Calculated properties

Calculations on the complex formed by an Al dopant on a Zn site and a Na dopant on a Zn site in zinc-blende ZnS (charge 0, atom: Na with 4 S at 2.54 to 2.58 Å, part of the defect) with PBEsol ΔSCF on r²SCAN geometries (remark: such values missed their lab check, which had only other elements) yield a Na 1s core-level binding energy shift relative to substitutional Na on the Zn site in charge state -1 of 0.45 eV.